Q: What does r2SCAN+rVV10 give for a (100) slab of Bi$_3$LaTe$_6$ (P2$_1$/m, no. 11)?
A: The γ$_{surf}$ is 0.38 J m⁻².

Q: What does r2SCAN give for a (001) slab of Ga$_8$Ni$_3$Ca$_3$ (Immm, no. 71) (no spin)?
A: The γ$_{surf}$ is 0.95 J m⁻².

Task: estimate the r2SCAN+rVV10 result for the (310) surface of RuGa15Ge4Sb8Te4 (Cm).
Answer: γ$_{surf}$ 0.75 J m⁻²

Q: What does r2SCAN+rVV10 give for the (110) surface of Ag2ZnSnTe4 (I-4)?
A: The γ$_{surf}$ is 0.51 J m⁻².

Q: What does r2SCAN+rVV10 give for the (100) surface of MgZnTe2 (P-4m2)?
A: The γ$_{surf}$ is 0.44 J m⁻².

Q: What does r2SCAN give for a (011) slab of MgLiN (Pnma, no. 62)?
A: The γ$_{surf}$ is 0.95 J m⁻².

Q: What does r2SCAN give for a (10$\bar{1}$0) slab of InY$_3$N$_2$ (P6$_3$/mmc, no. 194)?
A: The γ$_{surf}$ is 1.08 J m⁻².

Q: What does r2SCAN+rVV10 give for a (110) slab of Ga$_3$N$_{20}$O$_{56}$As (I$\bar{4}$, no. 82) (remark: perhaps lowered by a distortion)?
A: The γ$_{surf}$ is 0.30 J m⁻².

Q: What does r2SCAN give for the (211) surface of CaPbAl4O8 (Imm2)?
A: The γ$_{surf}$ is 1.47 J m⁻².

Task: estimate the r2SCAN result for the (10-10) surface of GdMgPt (P-62m).
Answer: γ$_{surf}$ 1.19 J m⁻²

Task: estimate the r2SCAN result for the (100) surface of CuZn3InS5 (Cm) (remark: may be polar).
Answer: γ$_{surf}$ 0.54 J m⁻²

Q: What does r2SCAN give for a (101) slab of Hg$_7$SrTl$_{24}$Br$_{40}$ (I$\bar{4}$m2, no. 119) (remark: perhaps lowered by a distortion)?
A: The γ$_{surf}$ is 0.15 J m⁻².

Task: estimate the r2SCAN result for a (10$\bar{1}$0) slab of MoTiN$_2$ (P$\bar{6}$m2, no. 187).
Answer: γ$_{surf}$ 2.53 J m⁻²

Q: What does r2SCAN give for the (100) surface of CaTi5O11 (P21/c)?
A: The γ$_{surf}$ is 0.94 J m⁻².

Q: What does r2SCAN give for a (11$\bar{2}$0) slab of NiMg$_4$Ca$_7$O$_{12}$ (P3m1, no. 156)?
A: The γ$_{surf}$ is 1.14 J m⁻².

Q: What does r2SCAN give for the (110) surface of Ir7Al (Fm-3m)?
A: The γ$_{surf}$ is 2.78 J m⁻².

Task: estimate the r2SCAN+rVV10 result for a (100) slab of AgCu$_4$Nd (F$\bar{4}$3m, no. 216).
Answer: γ$_{surf}$ 1.67 J m⁻²

Task: estimate the r2SCAN result for a (10$\bar{1}$3) slab of SnGaSr (P6$_3$/mmc, no. 194).
Answer: γ$_{surf}$ 0.66 J m⁻²

Task: estimate the r2SCAN result for a (01$\bar{1}$3) slab of Co$_4$Fe$_3$Ge$_2$ (P$\bar{3}$m1, no. 164).
Answer: γ$_{surf}$ 2.34 J m⁻²

Task: estimate the r2SCAN result for a (102) slab of Be$_2$GeSiP$_4$ (I$\bar{4}$, no. 82).
Answer: γ$_{surf}$ 1.22 J m⁻²

Q: What does r2SCAN give for the (100) surface of GaAl2N3 (Cmc21)?
A: The γ$_{surf}$ is 2.25 J m⁻².

Q: What does r2SCAN give for the (10-11) surface of Sm2Co15Ga2 (R-3m)?
A: The γ$_{surf}$ is 1.92 J m⁻².

Task: estimate the r2SCAN result for a (201) slab of WFe$_2$O$_6$ (P4$_2$/mnm, no. 136).
Answer: γ$_{surf}$ 0.90 J m⁻²

Q: What does r2SCAN+rVV10 give for the (210) surface of AgSbTe (Pnma)?
A: The γ$_{surf}$ is 0.42 J m⁻².